Calculated properties

## Ge replacing Cu at the (211) twin in θ CuAl$_{2}$, one solute atom per 0.74 nm²
PBEsol results
remark: not checked against measurements
E$_{seg}$,min (from a substitutional site in bulk CuAl$_{2}$, negative if bound): -0.21 eV

## Cu substituting for Al at the coincidence interface of Al-terminated θ-CuAl2(001) with N-terminated WC-type TaN(0001), substituting on the most compressed Al site, one antisite atom per 1.08 nm², matched at 3:15 surface cells, rotated by 15°, TaN strained by 0.1% and -3.7%
r2SCAN results
remark: not checked against measurements; an idealized interface, with no sites tried inside the TaN
segregation energy from substitutional solution in the CuAl$_{2}$ bulk (negative when the solute is bound): 1.18 eV

## Mn substituting for Al at the coincidence interface of Al-terminated θ-CuAl2(001) with Ti(0001), substituting for Al 3.3 Å from the interface plane, one solute atom per 1.08 nm², matched at 3:15 surface cells, rotated by 15°, Ti strained by 0.1% and -3.6%
r2SCAN results
remark: not checked against measurements; an idealized interface, with no sites tried inside the Ti; the partner has distorted; the host has moments that may be an artifact; the interface was relaxed in a higher electronic state
segregation energy from substitutional solution in the CuAl$_{2}$ bulk (negative when the solute is bound): -0.17 eV

## Ag_Cu substitutional defect at the coincidence interface of θ-CuAl$_{2}$(001) terminated by Al and two graphene layers, one solute atom per 1.08 nm², matched at 3:20 surface cells, rotated by 15°, graphene strained by 3.5% and -0.4%
r2SCAN+rVV10 results
remark: not checked against measurements; an idealized interface, with no sites tried inside the graphene
E$_{seg}$,min (from a substitutional site in bulk CuAl$_{2}$, negative if bound): -0.43 eV

## Ru substituting for Cu at the coincidence interface of Al-terminated θ-CuAl2(001) with O-terminated α-quartz SiO2(0001), one solute atom per 1.08 nm², matched at 3:5 surface cells, rotated by 15°, SiO2 strained by 3.5% and -0.4%
RPBE results
remark: not checked against measurements; an idealized interface, with no sites tried inside the SiO2; the partner has distorted
E$_{seg}$,min (from a substitutional site in bulk CuAl$_{2}$, negative if bound): -0.60 eV